DFT results

At the r²SCAN+rVV10 level, orthorhombic CaCs2O2 in Ibam shows a net magnetic moment of 0.00 μB per atom.
According to DFT (r2SCAN), triclinic ReMo5YSe8 in P1 has a net magnetic moment of 0.00 μB per atom.
At the DFT (r2SCAN) level, rhombohedral Al4Cu9Sr in R3c shows a net magnetic moment of 0.00 μB per atom.
At the r²SCAN+rVV10 level, monoclinic Zn3PtYSr2K in Cm shows a net magnetic moment of 0.00 μB per atom.
According to r²SCAN+rVV10, monoclinic VTe2 in C2/m (remark: the magnetic order is undecided) has a net magnetic moment of 0.43 μB per atom.
At the DFT (r2SCAN) level, α-quartz GeO2 in P3121 shows a net magnetic moment of 0.00 μB per atom.
At the r²SCAN+rVV10 level, GaBr in Cmcm shows a net magnetic moment of 0.00 μB per atom.
According to DFT (r2SCAN), β-VO5P has a net magnetic moment of 0.00 μB per atom.
At the DFT (r2SCAN) level, hexagonal RhGaO3 in P63/mmc shows a net magnetic moment of 0.00 μB per atom.
At the DFT (r2SCAN) level, orthorhombic Re3RuNi2O11F in Pmma shows a net magnetic moment of 0.11 μB per atom.
At the DFT (r2SCAN) level, monoclinic GaAg2O3 in C2/m shows a net magnetic moment of 0.00 μB per atom.
At the DFT (r2SCAN) level, monoclinic Ni2ErB2 in C2/c (remark: 4f moments left out) shows a net magnetic moment of 0.00 μB per atom.
According to DFT (r2SCAN), Zr2SnC MAX phase in P63/mmc has a net magnetic moment of 0.00 μB per atom.
According to DFT (r2SCAN), trigonal Au4Ti3C2 in P-3m1 has a net magnetic moment of 0.00 μB per atom.
At the DFT (PBEsol) level, rhombohedral NbScN2 in R-3m shows a net magnetic moment of 0.00 μB per atom.
At the r²SCAN+rVV10 level, orthorhombic AlIn3Cs4Si2P8 in I222 shows a net magnetic moment of 0.00 μB per atom.
At the DFT (r2SCAN) level, tetragonal PdFe3 in P4/mmm shows a net magnetic moment of 2.28 μB per atom.
At the hybrid DFT (HSE06) level, orthorhombic AlScSrO4 in Pnma shows a net magnetic moment of 0.00 μB per atom.
At the r²SCAN+rVV10 level, monoclinic In3SbAsP in Cm shows a net magnetic moment of 0.00 μB per atom.
At the r²SCAN+rVV10 level, cubic BiSr3N in Pm-3m shows a net magnetic moment of 0.00 μB per atom.
According to DFT (r2SCAN), orthorhombic Be2Ni9Ge2As2 in Fmm2 has a net magnetic moment of 0.00 μB per atom.
According to DFT (r2SCAN), orthorhombic Mn6Mo2Si2B3 in Pmmn has a net magnetic moment of 0.00 μB per atom.
At the DFT (r2SCAN) level, Cd2Nb2O7 in I-42d shows a net magnetic moment of 0.00 μB per atom.
At the DFT (r2SCAN) level, orthorhombic Zn3Ni2La in Pnma shows a net magnetic moment of 0.00 μB per atom.
At the DFT (r2SCAN) level, ThZnAsN in P63mc shows a net magnetic moment of 0.00 μB per atom.
According to hybrid DFT (HSE06), Ba8Cr7ThF48 in R-3 (remark: the magnetic order is undecided) has a net magnetic moment of 0.22 μB per atom.
According to DFT (r2SCAN), RbNb4O10 in C2/m (remark: the magnetic order is undecided) has a net magnetic moment of 0.06 μB per atom.
According to DFT (r2SCAN), trigonal K2HfAs2O8 in P-3 has a net magnetic moment of 0.00 μB per atom.
At the DFT (PBEsol) level, tetragonal Ta2TiSc2S in P4/nmm shows a net magnetic moment of 0.00 μB per atom.
At the DFT (r2SCAN) level, CaNbO3 in Pnma shows a net magnetic moment of 0.00 μB per atom.
At the r²SCAN+rVV10 level, orthorhombic AcPS in Pnma shows a net magnetic moment of 0.00 μB per atom.
According to r²SCAN+rVV10, tetragonal LaBaH2OI in P4/nmm has a net magnetic moment of 0.00 μB per atom.